Calculations on cubic Sr2AlAsO6 (space group Fm-3m) with r2SCAN (remark: doubtful) yield a hole eff. mass (directional harmonic avg.) of 0.968 m₀.